First-principles data

At the HSE06 level, monoclinic Li2Ga2Se3Te (space group C2, no. 5) shows a calculated smallest direct gap of 2.946 eV.